First-principles data

Ca5S4Se (C2/m), (010) surface, 4.0 Å film by HSE12s => conduction band minimum below the vacuum level 2.00 eV
fergusonite LaNbO4 (C2/c), Pd substituting for Nb, 1 in 4 by DD-RSH-CAM => calculated occupied-unoccupied gap 2.480 eV, total magnetization of the cell 1 μB, maximum atom-resolved spin moment 0.279 μB
monoclinic AgCrP₂S₆ (P2/c), two-dimensional structure, number of layers: 1 by HSE06 (remark: not the ground state) => maximum atom-resolved spin moment 2.978 μB
tetragonal NiCo₂S₄ (I4₁/amd), substitutional Ga impurity at the Ni site, substitution level 1/4 by MS0 (remark: doubtful: it includes the strain energy of another functional's geometry) => substitution energy -1.14 eV